Calculated properties

At the r²SCAN+rVV10 level, LiC5H3O2N4·2H2O (space group P1) shows a m*_h (8° off [101]) of 4.6 m_e, a m*_h (14° off [110]) of 12 m_e and a m*_h (17° off [1−1−1]) of 21 m_e.
According to r2SCAN, ScAl3 (space group I4/mmm) has a mean atomic volume of 17.3 Å³ per atom.
At the r²SCAN+U level, Ba2NdMoO6 (space group C2/m) shows an elastic stiffness constant C11 of 225 GPa, an elastic stiffness constant C12 of 74.9 GPa, an elastic stiffness constant C13 of 106 GPa, an elastic stiffness constant C22 of 219 GPa, an elastic stiffness constant C23 of 99.2 GPa and an elastic stiffness constant C33 of 210 GPa.
According to r2SCAN, HgGa2SeS3 (space group P1) has a mean atomic volume of 23.7 Å³ per atom.
At the r²SCAN+U level, NiPuF6 (space group R-3) shows a shortest Ni–F distance of 2.00 Å and a shortest Pu–F distance of 2.17 Å.
According to r2SCAN, Sr2Mg3GaSn4 (space group P-4m2) has a mean atomic volume of 27.6 Å³ per atom.
At the r2SCAN level, K2RuO4 (space group Pnma) shows a n(K 3p) per atom summed over filled states of 6.0, a potassium 3p band centre (filled states only, valence band top at zero) of -13.18 eV, a n(Ru 4d) per atom summed over filled states of 5.4, a ruthenium 4d band centre (filled states only, valence band top at zero) of -5.78 eV, a n(O 2p) per atom summed over filled states of 4.8 and an oxygen 2p band centre (filled states only, valence band top at zero) of -3.73 eV.
According to r²SCAN+rVV10, La5SbSe4 (space group I4/mmm) has a computed energy band gap of 0.00 eV.
According to HSE06, Be2Si2AsP3 (space group C2) has a computed energy band gap of 1.68 eV.
At the r2SCAN level, PdPt7Bi2As2 (space group I4/mmm) shows a mean net atomic charge of Pd from Bader analysis of 0.19 e, a mean net atomic charge of Pt from Bader analysis of -0.35 e, a mean net atomic charge of Bi from Bader analysis of 0.69 e and a mean net atomic charge of As from Bader analysis of 0.42 e.
At the r²SCAN+rVV10 level, Ca2MgZnBi4 (space group I-4m2) shows an E_form of -0.56 eV atom⁻¹.
According to r²SCAN shifted to the HSE06 gap, MgZrO3 (space group R-3) has a direct absorption onset at α = 1 μm⁻¹ of 6.25 eV, a computed absorption edge offset above E_g of 0.03 eV, a direct absorption onset at α = 10 μm⁻¹ of 6.47 eV, an absorption coefficient at 589 nm from direct transitions of 0.00 per μm and a photovoltaic efficiency limit of a 0.5 μm film from direct optical transitions of 0.0 %.